| formula | symmetry | case | method | surface energy [J m-2] |
|---|---|---|---|---|
| Zr2AlN | P63/mmc | (10-10) surface | DFT-r2SCAN | 1.6 |
| Al$_3$AsSe$_2$S | Cm, monoclinic | (010) surface plane | r2SCAN+rVV10 | 0.7 |
| ordered PbSn$_{0.5}$Ge$_{0.5}$Te$_2$ | Cm, monoclinic | (11$\bar{3}$) surface plane | r2SCAN+rVV10 | 0.3 |
| CdGa2SiAs4 | I-42m | (110) surface | r2SCAN+rVV10 | 0.8 |
| Ba$_2$Pb | C2/m, monoclinic | (100) surface plane | DFT-r2SCAN | 0.4 |
| Lu5Zr3Co16 | P-43m | (210) surface | DFT-r2SCAN | 2.1 |
| Rh$_2$Si | Pnma, orthorhombic | (210) surface plane | DFT-r2SCAN | 1.9 |
| Al$_4$SiTe$_4$ | I$\bar{4}$, tetragonal | (110) surface plane | DFT-r2SCAN | 0.4 |